crystal & space group & case & method & remark & result \\
\hline
monoclinic Ga2O3 & - & complex formed by titanium incorporated on the gallium sublattice and lithium incorporated on the gallium sublattice, charge 0, spin 1/2, on the Ga site with 4 O at a mean 1.84 Å and the Ga site with 6 O at a mean 2.00 Å, about C1 symmetry, nucleus: Ti with 6 O at 1.75 to 2.21 Å, part of the defect, 4.52 Å from the atom with the most spin & PBEsol on HSE06 geometries & transition-metal guests' couplings missed their lab check & isotropic hyperfine parameter a for ⁴⁷Ti -0.04 MHz; A_dip(⁴⁷Ti) (A∥ = A_iso + 2A_dip) -0.04 MHz \\
pristine p(2×2)-reconstructed Ge(100) with buckled dimers & - & C atom (in C2H6N; bonded to 3 H and N; one of 2 alike) of the adsorbed product of the step Hf(NMe2)3* → Hf(NMe2)2* + NMe2* (earlier: Hf(NMe2)4 dissociates at its bond to NMe2), coverage 0.78 per nm² & HSE06 ΔSCF on r2SCAN+rVV10 geometries & its lab check passed, but had no case like this; the product may have lower forms & E_B(C 1s) (adsorbate-free surface E_vac = 0, calibrated to one experimental line) 290.11 eV \\
F-covered 4H-SiC(11-20) (bare starting surface, 11.2 F nm⁻²) & - & reaction F(g) → F(surface), 1.07 nm² cell & HSE06//r2SCAN+rVV10 & r2SCAN+rVV10 missed its lab check on metals; a rebuilt layer, which a real surface needn't reach & mean energy change of the reaction on going from zero to this coverage -5.21 eV \\
clean InP(110) surface & - & Sn atom (in C6H18N3Sn; bonded to 3 N) of reacted Sn(NMe2)4 (split into C6H18N3Sn (on In) and C2H6N (on P)), coverage 0.68 per nm² & PBEsol ΔSCF on r2SCAN+rVV10 geometries & not checked against measurements; other products may be lower & Sn 3d5/2 BE shift referenced to Sn bonded to 4 N in the free tetrakis(dimethylamino)tin molecule -0.94 eV \\
α-cristobalite SiO2(101) surface with 4.9 single silanol groups per nm² & - & band of the antisymmetric C-H stretch of CH3 bonded to N (the higher in wavenumber of 2 such; 6 modes per cell) at the reacting site after the step B-O-H* + Hf(NMe2)4 → B-O-Hf(NMe2)3* + HNMe2 (earlier: BCl3 binds at O-H and loses Cl as HCl, then H2O replaces the grafted group's Cl with OH, releasing HCl (twice)), 1.6 nm² cell & r2SCAN+rVV10 & the product may have lower forms & mean length of the bonds involved in the stretch 1.094 Å; bond-parallel Cartesian force constant k_∥ between the two bonded atoms 29.3 eV/Å² \\
a single V adatom at a close-packed step of V(110) & - & - & transition-state theory on PBEsol & the same calculation in r2SCAN+rVV10 missed its lab check on barriers; functionals disagree on its spin & per-path rate constant for hopping along the foot of the step at 25 °C 1.9e+09 s⁻¹; per-path rate constant for hopping along the foot of the step at 100 °C 8.4e+09 s⁻¹; per-path rate constant for hopping along the foot of the step at 250 °C 4.6e+10 s⁻¹; per-path rate constant for hopping along the foot of the step at 400 °C 1.2e+11 s⁻¹ \\
the reaction Al(CH3)3* + NiCl2* → Al(CH3)3Cl* + NiCl* on Al-terminated NiAl(100) & - & - & r2SCAN+rVV10//rev-vdW-DF2 & the same calculation in rev-vdW-DF2 missed its lab check; only an estimate, as no saddle converged; further bonds break past the saddle & reaction barrier referenced to the separately adsorbed reactants 0.30 eV \\
N2OSi2 & - & Si primary knock-on atom (PKA), sinoite structure, axes c < b < a, bonded to 3 N and 1 O, 200-atom cell at 0 K, kicked about 3° off [001], 12° from pointing at a bonded neighbour, on a line that passes 0.2 Å from the Si atom 4.8 Å ahead & r2SCAN molecular dynamics & this method missed its lab check in oxides; from the kinematics of one head-on collision with a free atom & minimum hydrogen ion kinetic energy to reach the recoil threshold for any stable defect 161 eV; minimum helium ion kinetic energy to reach the recoil threshold for any stable defect 49.5 eV; minimum boron ion kinetic energy to reach the recoil threshold for any stable defect 26.9 eV; minimum fluorine ion kinetic energy to reach the recoil threshold for any stable defect 22.4 eV; minimum argon ion kinetic energy to reach the recoil threshold for any stable defect 22.3 eV; minimum arsenic ion kinetic energy to reach the recoil threshold for any stable defect 27.2 eV \\
iridium (111) with 1/4 ML of oxygen adsorbed in fcc hollows (2×2) & - & reaction Ru(EtCp)2 → Ru(EtCp)* + EtCp* (dissociative adsorption), 1.02 nm² cell & RPBE//r2SCAN+rVV10 & r2SCAN+rVV10 missed its lab check on barriers; a higher saddle may lie on the way; a lower path may exist; the saddle covers only part of the step & E_act, greatest rise from an energy minimum to a first-order saddle point 1.33 eV; apparent barrier referenced to separated reactants 1.81 eV; reverse activation barrier, largest minimum-to-saddle rise 0.33 eV; overall energy barrier (largest rise from any state to a later one) 1.81 eV \\
Y(OH)2(H2O)-OSi(OH)3 + OH⁻ reaction in water (Y–O bond breaking, Y silicate cluster model) & - & 3 further explicit waters, etchant at 1 mol/L, hydrolysis & ωB97M-V/C-PCM//B3LYP-D4 & this method missed its lab check; the metal has fewer neighbors than in many solids, so may react far more easily than its film; the metal may hold too few waters; ωB97M-V's barriers on metals are below measured ones; forms with a further bridge, which can be much lower, were left out & Gibbs energy of activation at 25 °C taken as the largest increase from the reactants or any preceding minimum 43.6 kJ/mol; decadic logarithm of the Eyring–Polanyi rate per bond in s⁻¹ at 25 °C with etchant at 1 mol dm⁻³ 5.2 \\
one Ta atom on free-standing pristine monolayer 1H-WSe2, at 2% biaxial tension & - & - & r2SCAN+rVV10 & not checked against measurements; the top is a crossing of two electronic states; assumes that the spin changes freely & through-sheet diffusion barrier from the deepest site 3.05 eV \\
H-decorated As vacancy near the Al2O3 interface on the In-terminated InAs(001) surface & - & 2.0 Å into the InAs from interface 1, the upper cation-terminated (001) face of InAs against Al2O3 & TASK & one site in one model; the passivant doesn't stay bonded at the defect; includes a wider rearrangement of the stack; its depth differs with its charge; the same calculation in HSE06 missed its lab check & energy of the +2/-2 transition level relative to the valence-band edge of InAs 0.41 eV \\
bare Si(111), with adatoms and rest atoms (2×2) & - & C atom (bonded to 2 C and N) of intact adsorbed aniline, coverage 0.65 per nm² & r2SCAN+rVV10 & the real surface's full reconstruction is left out & lower end of the C–C bond-length range 1.36 Å; longest C–C bond length 1.49 Å; d(C–N) 1.38 Å; height z (z = 0 at the top heavy atom of the adsorbate-free surface) 1.8 Å \\
B2Ta & P6/mmm & vacancy-mediated migration of lithium, on Ta's site, paired with a vacancy of Ta & optB86b-vdW on r2SCAN geometries & not checked against measurements & binding energy of the solute–vacancy pair (positive values mean binding) -0.01 eV \\
hydroxylated monoclinic HfO2(-111) surface (2.3 terminal OH/nm², 2.3 bridging OH/nm²) & - & C atom (in C4H12N2Sn; bonded to 3 H and N; one of 4 alike) of the adsorbed product of the step O-H* + O-Sn(NMe2)3* → (O)2Sn(NMe2)2* + HNMe2 (earlier: Sn(NMe2)4 binds at O-H and loses NMe2 as HNMe2), coverage 0.76 per nm² & r2SCAN+rVV10 & the product may have lower forms & minimum bond distance r_min(C–H) 1.09 Å; largest bonded C–H distance 1.10 Å; d(C–N) 1.48 Å; height z (z = 0 at the top heavy atom of the adsorbate-free surface) 1.4 Å \\
tetragonal (P42/nmc) Hf0.5Zr0.5O2 with Al on 6.25% of the cation sites, Ti on 3.12% of the cation sites and compensating vacancies on 1.56% of the O sites & - & stress-free, one quasi-random Zr15Hf14Al2TiO63 cell & DFT-r2SCAN & the same calculation in r2SCAN+rVV10 missed its lab check; the tetragonal cell is distorted, and is tetragonal only on average & mean static relative permittivity at constant strain 31.6; lowest principal low-frequency permittivity at constant strain, electronic plus ionic 19.8; intermediate principal static dielectric constant (strain-clamped) 34.8; largest principal static relative permittivity ε^S 40.3 \\
fluorinated m-ZrO2(-111) with 18.0 F/nm² & - & ligand transfer F* + SiHCl(CH3)2 → H* + SiFCl(CH3)2, which hands H to a top Zr atom (originally bonded to 5 F and 3 O), 1.33 nm² cell & transition-state theory on HSE06-D3(BJ)//r2SCAN+rVV10 & r2SCAN+rVV10 missed its lab check on barriers; the products lie above the transition state; the starting site has a lower form; the surface is metastable, as it has a lower form & lg(r/s⁻¹) per free surface site at 150 °C, starting from the gas at a pressure of 1 Torr -5.6; lg(r/s⁻¹) per free surface site at 250 °C, starting from the gas at a pressure of 1 Torr -4.6; lg(r/s⁻¹) per free surface site at 350 °C, starting from the gas at a pressure of 1 Torr -3.9; log10 of the rate constant (s⁻¹) from the adsorbed state at 150 °C -1.7; log10 of the rate constant (s⁻¹) from the adsorbed state at 250 °C 0.8; log10 of the rate constant (s⁻¹) from the adsorbed state at 350 °C 2.5 \\
GaN & - & complex formed by the nitrogen self-interstitial and boron incorporated on the gallium sublattice, charge +2, Cs symmetry, local vibrational mode: the 2nd highest of 11 & DFT-r2SCAN & - & harmonic vibrational frequency 1120 cm^-1; harmonic vibrational frequency with the defect's ¹¹B replaced by ¹⁰B 1157 cm^-1 \\
O on N's site with added H near the interface of Si3N4 on the polar faces of GaN & - & 1.4 Å into the GaN from interface 1, the Ga face, (0001), of GaN against Si3N4 & HISS & one site in one model; one charge is only metastable; includes a wider rearrangement of the stack; its depth differs with its charge; the same calculation in HSE06 missed its lab check & energy of the +2/+1 transition level relative to the valence-band edge of GaN 4.99 eV \\
a free-standing (-111) film of 6 cation layers cut from monoclinic (P21/c) Hf0.5Zr0.5O2 & - & Hf and Zr in alternate planes, with 2 H2O taken up on each face, doped with 2 Y for Hf and 1 O vacancy per 44 Å² cell, dopants in the second cation layer at the face with the higher vacuum level before doping & PBEsol on r2SCAN+rVV10 geometries & not checked against measurements; sensitive to the arrangement of H & dopant-induced change in the vacuum energy difference across the slab (surface with higher E_vac before doping minus the opposite surface) -0.14 eV \\
Hf(NH2)I3* → Hf(NH2)I2* + I* on Hf/N-terminated HfN(100) & - & - & rev-vdW-DF2 & this method missed its lab check & activation barrier relative to the adsorbed reactant 0.67 eV \\
gaseous SnCl4(OMe2) & - & name: tetrachloro(dimethyl ether)tin & binary-encounter-Bethe (BEB) theory on G0W0 levels//ωB97X-D3(BJ) & not checked against measurements & total ionization cross section at an incident electron energy of 100 eV 23.7 Å²; total ionization cross section at an incident electron energy of 200 eV 18.5 Å²; total ionization cross section at an incident electron energy of 500 eV 10.6 Å²; total ionization cross section at an incident electron energy of 1000 eV 6.39 Å² \\
a 3-atom Mn cluster on bare β-Mo2N(001) & - & lowest form found, unreacted with the surface & DFT-PBEsol & the same calculation in r2SCAN+rVV10 missed its lab check; rests on an intact structure that is metastable against reacting with the surface & −E_form per atom of the adsorbed cluster, relative to isolated adatoms (positive = stable) 0.24 eV; adatom detachment energy (one atom, final state an isolated adatom) 0.64 eV; cluster binding energy per atom with respect to atoms in vacuum (> 0 if bound) 3.60 eV \\
a-InGaZnO (In:Ga:Zn = 1:2:1) & - & O atom (bonded to 1 In and 2 Ga at 1.82 to 2.21 Å), defect-free, quenched sample 6 & DFT-r2SCAN & such values missed their lab check; a learned potential made the glass & ¹⁷O quadrupolar coupling constant C_Q 5.20 MHz; quadrupolar asymmetry parameter η_Q 0.45 \\